First-principles data

Ba2InPb (Amm2) by r2SCAN+rVV10 (remark: the magnetic order is undecided) → net spin moment 0.12 μB/atom
monoclinic Ga₂Te₅ (C2/m) by r2SCAN with independent particles and HSE06's gap → difference in optical absorption threshold between polarizations 0.26 eV, high-frequency dielectric constant ε∞ in the independent-particle approximation 13.94, theoretical maximum solar cell efficiency for a film 500 nm thick 14.8 %, absorption coefficient at 589 nm 30.18 per μm
monoclinic CdAg₂SiSe₂S₂ (C2) by HSE06 → Nv*K* for holes (HSE06) 2.2, smallest principal hole effective mass (HSE06) 0.67 m0, maximum effective mass of holes over all directions with the HSE06 hybrid functional 7.93 m0, minimum vertical separation between the two highest valence bands near the VBM (HSE06) 0.08 eV, assured hole Fermi surface complexity factor (HSE06) 2.2, assured HSE06 hole DOS effective mass 1.69 m0
hexagonal MgLa₄Si₃O₁₃ (P6₃) by Boltzmann equation in r2SCAN → off-diagonal share of the lattice thermal conductivity at 300 K from r2SCAN Boltzmann transport 33.45 %, r2SCAN Boltzmann-transport lattice thermal conductivity anisotropy (highest/lowest direction) at 300 K 1.08, lowest principal lattice thermal conductivity at 300 K from the phonon Boltzmann equation with r2SCAN force constants 1.65 W/m·K, r2SCAN Boltzmann-equation mean phonon linewidth relative to frequency at 300 K 3.56 %, lattice thermal conductivity (κxx + κyy + κzz)/3 at 300 K in r2SCAN 1.69 W/m·K
monoclinic Bi₃SbSe₆(10-2) surface (P2₁/m) by r2SCAN+rVV10 → VBM depth below vacuum 5.38 eV
orthorhombic Al₂InSc₂ (Cmmm) by r2SCAN → mass per unit volume 4.34 g/cm^3, E_hull (compound itself excluded from the hull) 16 meV/atom, cohesion energy 4.05 eV per atom, electronic DOS g(EF) 0.56 per eV per atom
tetragonal ordered RaHf₀.₇₅Ti₀.₂₅O₃ (P4/mmm) by r2SCAN → shear modulus of elasticity 109 GPa, elastic modulus 269 GPa
tetragonal Ag₂Mg₃ (I4/mmm) by r2SCAN+rVV10 → average volume per atom 18.6 Å³ per atom
rhombohedral SnBaF₆ (R-3) by r2SCAN+rVV10 → shear modulus of elasticity 29 GPa, elastic modulus 74 GPa
ZrSnO4 (P2/c), temperature: 900, bands: hse06, carriers: electrons, doping: 19 by strained cells' stresses (r2SCAN) → longitudinal modulus M passed to AMSET 288 GPa
MgBe2Te3 (Cmc21) by r2SCAN → net spin moment 0.00 μB/atom
cubic Co₃Fe₁₃ (Pm-3m) by r2SCAN → mass per unit volume 8.17 g/cm^3, E_hull (compound itself excluded from the hull) 11 meV/atom, cohesion energy 4.77 eV per atom, electronic DOS g(EF) 0.43 per eV per atom